First-principles data

formula & symmetry & functional & remark & mixing energy relative to KAuS and KAuSe in the Pnma structure [meV per atom] \\
\hline
K2Au2SeS & Pmc21 & WC & doubtful: it includes the strain energy of another functional's geometry & 1.474 \\